| formula | symmetry | theory | gap slope with pressure [meV/GPa] | calculated gap slope with log volume [eV] | calculated least direct gap slope with log volume [eV] | hydrostatic bulk modulus [GPa] |
|---|---|---|---|---|---|---|
| Nb₃NaO₈ | No. 72 | r2SCAN | 2.8 | -0.52 | -0.89 | 187 |